Computed values

BEEF-vdW on rev-vdW-DF2 geometries gives an ordered monolayer of the silanetriol C4H12O3Si (O-H* + R-Si(OH)3 → O-Si(OH)2R* + H2O, R = butyl) on Si(111), with one OH on each top Si atom (3.13 molecules per nm², 2 per cell) (remark: this kind of calculation missed its lab check; such changes were mostly too negative; the silanes aren't cross-linked) a change in work function on coating (the step in the vacuum level, with no band bending) of 0.71 eV.